Within DFT-r2SCAN, an ordered alloy with Al substituting for 1 of 8 In atoms in indium phosphide (InP) (space group F-43m, no. 216) (neutral In7AlP8 supercell, space group F-43m, uniaxial tension along [111], all other stress components relaxed) is found to have a distance between the Al-P neighbours that the load stretches most (at 0% tensile strain) of 2.419 Å, a distance between the Al-P neighbours that the load stretches most (at 1% tensile strain) of 2.434 Å, a distance between the Al-P neighbours that the load stretches most (at 2.5% tensile strain) of 2.458 Å, a distance between the Al-P neighbours that the load stretches most (at 5% tensile strain) of 2.503 Å, a distance between the Al-P neighbours that the load stretches most (at 7.5% tensile strain) of 2.559 Å and a distance between the Al-P neighbours that the load stretches most (at 10% tensile strain) of 2.625 Å.